Task: estimate the DD-PBE0 on HSE06 geometries result for B on Ga's site in wurtzite GaN in P63mc (charge +1, spin 1/2, about C3v symmetry, nucleus: Ga with 4 N at 1.93 to 1.94 Å, 1.93 Å from the atom with the most spin, mean of 3 alike).
Answer: nuclear quadrupole coupling constant (NQCC) of gallium-69 12.5 MHz and spin density integrated over the atom's Voronoi cell -0.004 electrons

Q: What does r2SCAN + SOC + Boltzmann transport with a constant relaxation time give for tetragonal Rh2LiSi2 in P4/mbm, tetragonal (cell and coordinates from the r²SCAN meta-GGA) (remark: the same calculation in r2SCAN missed its lab check on Hall coefficients for a constant mean free path; the mean Hall coefficient's sign depends on the scattering that is assumed)?
A: The ordinary R_H (B ∥ a, B → 0, 295 K) is 0.612 ×10⁻¹⁰ m³/C, the ordinary part of the weak-field Hall coefficient at 295 K for H//c (R_H < 0 if electron-like) is -6.66 ×10⁻¹⁰ m³/C and the directionally averaged low-field Hall coefficient R_0 at T = 295 K is -1.81 ×10⁻¹⁰ m³/C.

Task: estimate the transition-state theory on ωB97M(2)//PBE0-D3(BJ) result for the gas-phase reaction Si(OMe)4 + NH3 → Si(NH2)(OMe)3 + MeOH (remark: not checked against measurements; the barrier from the reactants' complex may be much higher).
Answer: log10 of the pseudo-first-order rate constant in s⁻¹ at 100 Pa of co-reactant and 200 °C -11.8, log10 of the pseudo-first-order rate constant in s⁻¹ at 100 Pa of co-reactant and 300 °C -9.3 and log10 of the pseudo-first-order rate constant in s⁻¹ at 100 Pa of co-reactant and 400 °C -7.5

Task: estimate the harmonic transition-state theory on rev-vdW-DF2 result for CH2CC* → CHCC* + H* on the Si-terminated TaSi2(10-12) surface (remark: this method missed its lab check on barriers).
Answer: log10(k_f/s⁻¹) at 200 °C 6.8, log10(k_f/s⁻¹) at 300 °C 7.9 and log10(k_f/s⁻¹) at 400 °C 8.7

Task: estimate the r2SCAN+rVV10 result for atomic F adsorbed on fluorinated β-Ga2O3(010), with 2.9 terminal F and 8.7 bridging F per nm² (coverage 0.73 per nm²) (remark: the surface is metastable, as it has a lower form; a bond of the surface opens).
Answer: shortest bond length between an F atom of the adsorbate and an Ga atom of the surface 1.91 Å

Q: What does LAK on r2SCAN geometries give for interstitial H (charge 0; as H on metal; nearest metals Zn at 1.8 Å, Zn at 2.4 Å, Zn at 2.4 Å, Zn at 2.7 Å and Zn at 3.1 Å) in amorphous In-Ga-Zn-O (In:Ga:Zn = 1:1:2) (remark: not checked against measurements; a learned potential made the glass; this form is never the stable one in HSE06)?
A: The standard deviation of the complete electron paramagnetic resonance line shape from hyperfine coupling to indium, gallium and hydrogen nuclei is 17.3 mT, the standard deviation of the complete electron paramagnetic resonance line shape from hyperfine coupling to all indium, gallium and hydrogen nuclei but the single largest contributor is 3.7 mT and the spin participation number divided by the number of atoms in the cell (N ≈ 160) is 0.036.

Task: estimate the r2SCAN+rVV10 result for wurtzite Al0.83Sc0.17N alloyed with Y at 12.5% of the cation sites (zero stress, one Al34Sc8Y6N48 special quasirandom structure (SQS), single-domain) (remark: not checked against measurements).
Answer: piezoelectric modulus e33 2.27 C/m², piezoelectric modulus e31 -0.74 C/m², piezoelectric modulus e15 -0.31 C/m² and clamped-film piezoelectric coefficient e31,f -2.00 C/m²

Q: What does r2SCAN+rVV10 give for the 6-cation-layer unsupported (112) slab of anatase TiO2 (space group I41/amd) (29 Å² surface cell, 1 × (one O swapped for 2 Cl) on each of the top and bottom faces) (remark: not checked against measurements; the k-mesh can miss a band edge)?
A: The EA (bulk band edge, mean of both faces) is 6.28 eV.

Task: estimate the r2SCAN+rVV10//rev-vdW-DF2 result for the surface reaction CH3_ads → CH2_ads + H_ads on single-crystal Mo(111) (remark: not checked against measurements).
Answer: reaction energy at infinite separation of the adsorbed species -0.08 eV

Task: estimate the PBEsol ΔSCF on r2SCAN+rVV10 geometries result for a C atom (bonded to 3 H and S) of intact adsorbed MeSH on bare Si(100) in the p(2×2) buckled-dimer reconstruction (adsorbate coverage of 0.85 per nm²) (remark: not checked against measurements; at best metastable, as a reacted form is lower; less sure, as electrons probably drifted into a level that the hole pulls down).
Answer: core-level C 1s binding-energy shift (relative to C bonded to 3 H and S in gaseous MeSH) -1.01 eV

Q: What does PBEsol (partly with r2SCAN force constants) + T-matrix and Boltzmann transport give for Sn_In in ZB InAs (defects of charge +1 at 1 × 10²⁰ cm⁻³, no scattering by free electrons or holes) (remark: the same calculation in r2SCAN missed its lab check on dopants that give free carriers; the defect's scattering is probably a little low; the host's gap nearly or wholly closes in this functional)?
A: The average rate of phonon scattering by defects at 0.5 THz is 0.0075 ns⁻¹, the average rate of phonon scattering by defects at 1 THz is 0.39 ns⁻¹, the average rate of phonon scattering by defects at 1.5 THz is 18 ns⁻¹ and the average rate of phonon scattering by defects at 2 THz is 17 ns⁻¹.

Task: estimate the r2SCAN+rVV10 result for the reaction C5HF6O2* + H2 → Hhfac + H* at a full inhibitor layer of hexafluoroacetylacetone (enol) (bound by Hhfac + OH* → C5HO2F6* + H2O; 0.7 per nm²) on methyl-terminated amorphous SiO2 with residual OH (2.8 Si-CH3 and 1.4 OH per nm²), a model of SiOCH (A = 1.45 nm² per cell) (remark: one patch of a glass that a learned potential made; the slab may have a lower form).
Answer: H–O separation at the saddle point for the bond that forms 1.05 Å, H–Si separation at the saddle point for the bond that forms 1.53 Å, H-H separation in the transition state, bond broken in the reaction 1.18 Å, O–Si separation at the saddle point for the bond that breaks 1.92 Å, lower bound for the imaginary normal-mode frequency of the first-order saddle point 46 cm^-1 and ΔZPE‡ relative to the separated reactants 0.23 eV

Task: estimate the RPBE//r2SCAN+rVV10 result for the reaction HCl(g) → HCl(surface, split or whole) on initially bare monoclinic HfO2(-111), after adsorbing 1.5 HCl per nm² (1.31 nm² cell) (remark: not checked against measurements).
Answer: avg. reaction energy, zero to current coverage -1.22 eV and ΔE_r averaged over the coverage interval starting at 0.8 nm⁻² and ending at this coverage -1.19 eV

Task: estimate the HSE06 on r2SCAN geometries result for a Zn atom (bonded to 4 O at 1.87 to 2.11 Å) in a-InGaZnO4 at a low density of 4.75 g/cm³ (non-defective cell, melt-quench realization 3) (remark: such values missed their lab check; a learned potential made the glass).
Answer: nuclear quadrupole coupling constant C_Q of ⁶⁷Zn -29.3 MHz

Q: What does B2GP-PLYP-D3(BJ)//ωB97X-D3(BJ) give for the gas-phase dissociative electron attachment e⁻ + CF2CFCF2 → C2F3 + CF2⁻ (parent molecule: pentafluoroallyl radical) (remark: not checked against measurements)?
A: The thermochemical threshold at 0 K is 3.05 eV.

Q: What does r2SCAN meta-GGA give for an In atom (with a share of the trapped electrons; neighbours O at 2.11, 2.11, 2.14 and 2.33 Å; nearest metal In at 3.01 Å; 2.08 Å from the defect) at an O vacancy (charge 0; the missing O was bonded to 4 In; nearest metals In at 1.9 Å, In at 2.1 Å, In at 2.3 Å, In at 2.3 Å and In at 3.4 Å) in amorphous In-Ga-Zn-O (In:Ga:Zn = 10:1:1) (remark: not checked against measurements; a learned potential made the glass; with the core hole its sign may differ)?
A: The In 1s binding energy shift without final-state effects, relative to the In average in the defect-free film is 0.39 eV and the In 1s binding energy shift without final-state effects, relative to the same atom in the absence of the defect is 0.30 eV.

Task: estimate the binary-encounter-Bethe (BEB) theory on Hartree-Fock orbitals with an ωB97M-V threshold result for gaseous SOF3 (name: trifluorooxosulfur) (remark: not checked against measurements).
Answer: Maxwellian EII rate coefficient at kT_e = 2 eV 1.8e-17 m³/s, Maxwellian EII rate coefficient at kT_e = 3 eV 2.4e-16 m³/s, Maxwellian EII rate coefficient at kT_e = 5 eV 2.6e-15 m³/s and Maxwellian EII rate coefficient at kT_e = 10 eV 2.2e-14 m³/s

Q: What does HSE06 hybrid DFT give for Mo_i in zinc blende BP (remark: a lower state may be missing; a charge may not be stable; this method missed its lab check)?
A: The max. stable charge state q is 2 e.

Q: What does ωB97M-V//r2SCAN+rVV10 give for the etch step (*Ge)GeF3 + HF(g) + NH3(g) → *GeH + GeF4(g) + NH3(g) (HF breaking the last Ge-Ge back bond, with NH3 as the proton's relay; once the site has reacted with 2 HF) on Ge(110), with one H on each top Ge atom (1.36 nm² cell) (remark: r2SCAN+rVV10 missed its lab check on barriers; a higher saddle may lie on the way; a lower path may exist; the saddle covers only a later part of the step)?
A: The intrinsic activation energy (relative to the adsorbed reactant) is 0.92 eV and the apparent activation barrier relative to the separated reactants is -0.03 eV.

Task: estimate the TASK on r2SCAN geometries result for F-43m InP containing 3.1×10²⁰ cm⁻³ of Se_P defects (1.56% of P sites) (periodic doping, neutral charge state, lattice vectors held at pristine r2SCAN+rVV10 values, SOC off) (remark: the same calculation in HSE06 missed its lab check; the sampled k-points may miss some valleys).
Answer: absorption-edge upshift ΔE (undoped host + jellium, same electron concentration n) 0.703 eV, optical effective mass of the undoped host with the same number of electrons added in a jellium background 0.266 m_e and intraband plasma frequency of the pure host at equal electron doping with a homogeneous neutralizing background 1.26 eV

Q: What does DD-PBE0 on HSE06 geometries give for B_C-C_i in 4H-SiC (4H polytype, charge 0, spin 1/2, on the quasi-cubic site of C, about Cs symmetry, nucleus: C with 4 Si at 1.88 to 1.91 Å, 2.99 Å from the atom with the most spin) (remark: this charge is never the stable one)?
A: The A_iso(¹³C) is 12.7 MHz, the dipolar part of the ¹³C hyperfine interaction, (A∥ − A_iso)/2 is 1.00 MHz and the spin density integrated over the atom's Voronoi cell is 0.009 electrons.

Task: estimate the r2SCAN meta-GGA result for N migration by the vacancy mechanism in theta-Al2O3 in C2/m (path: the lowest for long-range travel along one line, on O's site, paired with a vacancy of O, charge +1) (remark: not checked against measurements).
Answer: E_m 2.94 eV

Task: estimate the scalar-relativistic r2SCAN result for a pair of neutral Kr and Te atoms in vacuum (most stable electronic state found, plus sign indicates excess positive charge on the Te side).
Answer: dipole moment with the atoms 1.3 Å apart -4.10 D, dipole moment with the atoms 1.4 Å apart -4.13 D, dipole moment with the atoms 1.5 Å apart -4.11 D, dipole moment with the atoms 1.6 Å apart -4.07 D, dipole moment with the atoms 1.8 Å apart -3.94 D and dipole moment with the atoms 2 Å apart -3.74 D

Q: What does RPBE//rev-vdW-DF2 give for the surface reaction Rh(CH2CHCHCH2)_ads → Rh(CH2CHCHCH)_ads + H_ads on single-crystal Rh(111)?
A: The activation barrier relative to the adsorbed reactant is 0.63 eV.

Task: estimate the B2GP-PLYP-D3(BJ)//ωB97X-D3(BJ) result for the gas-phase dissociative ionization e⁻ + GaHI → GaI⁺ + H + 2 e⁻ (remark: not checked against measurements).
Answer: thermochemical threshold at 0 K 10.00 eV

Q: What does HSE06 hybrid DFT give for a near-interface Si dangling bond backed by three Si, SiO2 on Si(001) (0.7 Å into the Si from interface 2, total charge +1, reaction: Si-H + H on an anion → bare Si + H2) (remark: one path at one site in one model; an end point may not be fully relaxed; this method missed its lab check)?
A: The E_a,rev is 0.31 eV.

Q: What does HISS give for an O vacancy with added H and F near the interface of amorphous Al2O3 on amorphous InGaZn4O7 (in the amorphous Al2O3, 0.2 Å away from interface 1) (remark: one site in one model; a metastable level in HSE06; the same calculation in HSE06 missed its lab check)?
A: The defect level (+1/0) above E_V of a-InGaZn4O7 is 1.31 eV.

Q: What does ωB97M-V//r2SCAN+rVV10 give for benzaldehyde adsorbed on β-Si3N4(0001) with 6.0 NH2 and 6.0 NH per nm² (molecular adsorption, coverage 0.67 nm⁻²) (remark: not checked against measurements)?
A: The adsorbate binding energy E_b (more negative = stronger binding) is -0.59 eV.

Q: What does PBEsol on rescaled r2SCAN geometries give for the complex formed by two interstitial nitrogen atoms in cubic Al in Fm-3m, cubic (separated by 2.84 Å, 1 host atom adjacent to both, 4 Al around each N, 108-site supercell) (remark: not checked against measurements; takes r2SCAN's k-mesh correction, which is too large for this functional; the interaction reaches far, so further shells and periodic images may matter)?
A: The binding energy (positive for attraction) is 0.316 eV.

Task: estimate the HSE06 on r2SCAN+rVV10 geometries result for Co:Hf0.5Zr0.5O2 in the non-polar Pbcn phase, with Co on 3.12% of cation sites and compensating V_O on 1.56% of O sites (stress-free, Zr16Hf15CoO63 SQS supercell, one configuration) (remark: not checked against measurements).
Answer: E_HOMO − E_HOMO(polar Pca2_1 phase), anion-aligned 0.27 eV and E_CBM − E_CBM(polar Pca21 phase), aligned at the anions -0.34 eV

Q: What does HISS give for V_O + 2 N (replacing 2 O beside the vacancy) near the a-InGaZnO4/a-SiO2 interface (model no. 2) (in the amorphous InGaZnO4, 3.2 Å away from interface 1) (remark: one site in one model; a metastable level in HSE06; a nearby site is lower; a lower state of another sort isn't counted; includes a wider rearrangement of the stack; the same calculation in HSE06 missed its lab check)?
A: The defect level (+1/0) above E_V of a-InGaZnO4 is 2.14 eV.

Task: estimate the binary-encounter-Bethe (BEB) theory on Hartree-Fock orbitals with an ωB97M-V threshold result for gaseous GaMeBr (name: bromo(methyl)gallium) (remark: not checked against measurements).
Answer: peak electron-impact TICS 10.2 Å² and electron impact energy at maximum σ_ion 65 eV